Computed values

AM05 predicts that Rh₂MnSe₆ (space group No. 12) has a density of electronic states g(E) within roughly 0.2 eV on either side of the Fermi level of 0.441 states/eV per atom, a DOS spin polarization near E_F of -37.85 % and a max. atomic spin moment m_s of 1.880 Bohr magnetons.